First-principles data

1. Mg<sub>2</sub>HgF<sub>6</sub> (space group #162): an optimally tuned hybrid with spin-orbit coupling theoretical band gap 7.8 eV